{"formula": "orthorhombic CaYPdPt", "sg": "Amm2", "xc": "r²SCAN", "remark": "metallic, and in good metals electrons carry most of the heat", "K/μ": 2.61, "longitudinal speed of sound [km s⁻¹]": 3.87, "shear-wave speed cs [km s⁻¹]": 1.95, "average elastic wave velocity vm [km s⁻¹]": 2.18, "ΘD [K]": 230, "minimum lattice contribution to the thermal conductivity [W/(m·K)]": 0.54}
{"formula": "tetragonal Ca2Ir4GeAs3", "sg": "P-4m2", "xc": "r²SCAN", "remark": "metallic, and in good metals electrons carry most of the heat", "K/μ": 2.92, "longitudinal speed of sound [km s⁻¹]": 4.56, "shear-wave speed cs [km s⁻¹]": 2.21, "average elastic wave velocity vm [km s⁻¹]": 2.48, "ΘD [K]": 283, "minimum lattice contribution to the thermal conductivity [W/(m·K)]": 0.73}
{"formula": "tetragonal BaIn", "sg": "I4/mmm", "xc": "r²SCAN", "remark": "metallic, and in good metals electrons carry most of the heat", "K/μ": 1.89, "longitudinal speed of sound [km s⁻¹]": 2.81, "shear-wave speed cs [km s⁻¹]": 1.57, "average elastic wave velocity vm [km s⁻¹]": 1.75, "ΘD [K]": 155, "minimum lattice contribution to the thermal conductivity [W/(m·K)]": 0.30}
{"formula": "CsSr(N3)3", "sg": "C2/c", "xc": "r²SCAN", "K/μ": 1.75, "longitudinal speed of sound [km s⁻¹]": 3.95, "shear-wave speed cs [km s⁻¹]": 2.25, "average elastic wave velocity vm [km s⁻¹]": 2.50, "ΘD [K]": 291, "minimum lattice contribution to the thermal conductivity [W/(m·K)]": 0.72}
{"formula": "La2Fe2O3S2", "sg": "I4/mmm", "xc": "r²SCAN", "K/μ": 1.90, "longitudinal speed of sound [km s⁻¹]": 5.31, "shear-wave speed cs [km s⁻¹]": 2.96, "average elastic wave velocity vm [km s⁻¹]": 3.29, "ΘD [K]": 387, "minimum lattice contribution to the thermal conductivity [W/(m·K)]": 0.97}
{"formula": "cubic perovskite AgMgF3", "xc": "r²SCAN", "K/μ": 2.09, "longitudinal speed of sound [km s⁻¹]": 5.38, "shear-wave speed cs [km s⁻¹]": 2.91, "average elastic wave velocity vm [km s⁻¹]": 3.25, "ΘD [K]": 423, "minimum lattice contribution to the thermal conductivity [W/(m·K)]": 1.2}
{"formula": "monoclinic Ba3Ga2Si4", "sg": "C2/m", "xc": "r²SCAN", "remark": "metallic, and in good metals electrons carry most of the heat", "K/μ": 1.31, "longitudinal speed of sound [km s⁻¹]": 4.84, "shear-wave speed cs [km s⁻¹]": 2.98, "average elastic wave velocity vm [km s⁻¹]": 3.28, "ΘD [K]": 330, "minimum lattice contribution to the thermal conductivity [W/(m·K)]": 0.68}
{"formula": "tetragonal AgInGeSe4", "sg": "I-4", "xc": "r²SCAN+rVV10", "K/μ": 2.47, "longitudinal speed of sound [km s⁻¹]": 3.07, "shear-wave speed cs [km s⁻¹]": 1.58, "average elastic wave velocity vm [km s⁻¹]": 1.76, "ΘD [K]": 174, "minimum lattice contribution to the thermal conductivity [W/(m·K)]": 0.38}